Simulation summary

RPBE on r2SCAN+rVV10 geometries gives one Al atom on free-standing pristine monolayer 1H-WSe2, at 4% biaxial tension (remark: the same calculation in r2SCAN+rVV10 missed its lab check) a binding energy (at its deepest site, against the free atom, positive if bound) of 0.61 eV and an energy relative to the free atom (at the transition state for passing through) of 0.73 eV.
binary-encounter-Bethe (BEB) theory on Hartree-Fock orbitals with an ωB97M-V threshold gives gaseous Ir(SiH3)(CO)4 (name: tetracarbonyl(silyl)iridium) (remark: not checked against measurements; Hartree-Fock's electronic state may differ from DFT's) an electron-impact ionization rate coefficient (Maxwellian electrons, kT = 2 eV) of 4.8e-16 m³/s, an electron-impact ionization rate coefficient (Maxwellian electrons, kT = 3 eV) of 3.5e-15 m³/s, an electron-impact ionization rate coefficient (Maxwellian electrons, kT = 5 eV) of 2.2e-14 m³/s and an electron-impact ionization rate coefficient (Maxwellian electrons, kT = 10 eV) of 1.2e-13 m³/s.
r2SCAN predicts that an O atom (bonded to 1 Ga and 2 Zn; 3.52 Å from the defect) at interstitial H (charge +1; as a hydroxyl; nearest metals Zn at 2.5 Å, Zn at 2.7 Å, Zn at 2.8 Å, Ga at 2.8 Å and Ga at 3.1 Å) in amorphous ternary oxide containing gallium and zinc in a mole ratio of 1 to 2 (remark: not checked against measurements; a learned potential made the glass; includes a lasting rearrangement of the glass; without the cell's charged background, about 0.2 eV higher per unit of positive charge; with the core hole its sign may differ) has an initial-state O 1s binding-energy shift (relative to its element's mean in the defect-free film) of -0.64 eV and an initial-state O 1s binding-energy shift (relative to the same atom without the defect) of -0.14 eV.
RPBE predicts that vacancy-assisted diffusion of substitutional tungsten on rhodium sites in fcc Rh (path: the lowest for long-range travel) has a migration barrier of 2.13 eV.
r2SCAN on r2SCAN+rVV10 geometries gives intact adsorbed MeSH on hydroxylated monoclinic HfO2(-111), with 2.3 terminal OH and 2.3 bridging OH per nm² (coverage 0.76 per nm²) a shift of the vacuum level by the adsorbate (relative to the adsorbate-free surface) of -0.27 eV.
HSE06 on r2SCAN geometries predicts that an O atom (bonded to 1 In, 2 Ga and 1 Zn; 3.37 Å from the defect) at interstitial H (charge -1; as a hydroxyl; nearest metals Zn at 2.4 Å, In at 2.6 Å, In at 2.6 Å, Zn at 2.8 Å and In at 3.2 Å) in amorphous InGaZnO4 (remark: such values missed their lab check; a learned potential made the glass; it may ionize in a larger cell; metals trap two of the electrons, and in HSE06 such forms are almost never as stable as charge +1; includes a lasting rearrangement of the glass) has a quadrupole coupling C_Q of ¹⁷O of 3.87 MHz.
PBEsol gives a single Mo adatom on W(110) with Co in a quarter of its top layer (remark: the added element's arrangement is assumed) a distance to the nearest W atom (at the easiest hop's saddle) of 2.32 Å, a height above the clean surface's outermost atom (at the easiest hop's saddle) of 1.86 Å, a Bader charge (at the easiest hop's saddle) of -0.02 e and a magnitude of its Hirshfeld spin moment (at the easiest hop's saddle) of 0.03 μB.
ωB97X-D3(BJ) gives the gas-phase reaction Hf(N(CH3)2)4 + cyclo[CH2SiH2CH2SiH2] → Hf(CH2SiH2CH2SiH2N(CH3)2)(N(CH3)2)3 (second reactant: a molecular model of a carbosilane ring of two Si; surface modeled: a low-k organosilicate) (remark: the new group bends back onto the metal, which a surface may not allow) a Hf-N distance (broken bond, in the product) of 2.58 Å, a Hf-N Mayer bond order (broken bond, in the product) of 0.20, a Hf-C distance (new bond in the product) of 2.29 Å, a Hf-C Mayer bond order (new bond in the product) of 0.94, a Si-N distance (new bond in the product) of 1.77 Å and a Si-N Mayer bond order (new bond in the product) of 0.90.
r2SCAN+rVV10 predicts that one Ru atom on free-standing monolayer GaSe with one Se vacancy in the upper face (at the transition state for passing through) (remark: the highest hop lies on one face, not in the crossing) has a height above the sheet's mid-plane of -3.64 Å, a Bader charge of Ru of 0.42 e, a Hirshfeld moment of Ru of 2.48 μB, a net spin moment of 4 μB, a shortest Ru-Se distance of 2.47 Å and a deformation energy of the sheet of 0.92 eV.
ωB97M-V//ωB97X-D3(BJ) gives the breakup of the free negative ion ZrOCl⁻ into ZrCl and O⁻ fragments (remark: not checked against measurements; unsure, as CCSD(T) disagrees; spin-contaminated; a ground state's spin is unsure) a dissociation energy at 0 K of 7.86 eV.
ωB97X-D3(BJ) gives the gas-phase abstraction Ru(C2H5)Cp(CO)2 + NH2 → Ru(C2H4)Cp(CO)2 + NH3 a C-H distance (reacting bond in the first reactant) of 1.10 Å, a C-H Mayer bond order (reacting bond in the first reactant) of 0.97, a Hirshfeld charge on the Ru in the first reactant of 0.33 e and a Hirshfeld charge on the C at the reaction site in the first reactant of -0.14 e.
PBE0-D3(BJ)/SMD//B3LYP-D4 gives the aqueous reaction CH3C(O)OOH + SiF2(SiH3)2 → CH3COOH + SiF2(SiH3)(OSiH3) (undissociated molecules at 1 mol/L in pure water, no explicit solvent) (remark: checked against only a few measurements) a Gibbs energy of reaction at 25 °C of -524.6 kJ/mol.
harmonic transition-state theory on rev-vdW-DF2 gives the elementary step Al(CH₃)₂Cl₂* + * → Al(CH₃)₂Cl* + Cl* on Al₃Ti(110) with Al termination (remark: this method missed its lab check on barriers; an adsorbate has partly split; the saddle is mainly another motion than the bond's breaking) a log10 of the backward rate constant in s⁻¹ (300 °C, per site at unit coverages) of 9.4.
harmonic transition-state theory on optB88-vdW//rev-vdW-DF2 predicts that the reaction HI* → H* + I* on Al/Ni-terminated NiAl(110) precovered with 10.7 O per nm² (0.94 nm² cell) (remark: the same calculation in rev-vdW-DF2 missed its lab check on clean surfaces' barriers; the surface itself rearranges; an adsorbed state may be short-lived; the saddle is mainly another motion than the bond's breaking) has a log10 of the forward rate constant in s⁻¹ (200 °C) of 11.7, a log10 of the forward rate constant in s⁻¹ (300 °C) of 11.9 and a log10 of the forward rate constant in s⁻¹ (400 °C) of 12.1.
r2SCAN+rVV10 gives SiMe3(NMe2) adsorbed on hydroxylated wurtzite ZnO(0001), with 5.6 bridging OH per nm² (coverage 0.92 per nm², intact) (remark: the slab has an unscreened polarization field; a bond of the surface opens) a net Bader charge on the adsorbate of 0.06 e and a vacuum level shift on adsorption of 0.20 eV.
DD-r2SCAN predicts that interstitial Re in diamond cubic Si [Fd-3m] (net spin 0 μB at charge +1 and 1 μB at charge 0) (remark: from an extrapolated curve; such barriers missed their lab check, and real ones can be far lower) has a classical capture barrier from the configuration-coordinate curves (electron capture at charge +1) of 2.41 eV.